| formula | space group | theory | result |
|---|---|---|---|
| Cu3FrSeS | P3m1 | r2SCAN+rVV10 | formation energy relative to the convex hull 46 meV/atom; D_calc 5.11 g/cm³; spin-orbit-corrected formation energy per atom -0.505 eV atom⁻¹ |
| MnCdCsCl5 | C2/c | r2SCAN+U+rVV10 | formation energy relative to the convex hull 73 meV/atom; D_calc 3.33 g/cm³ |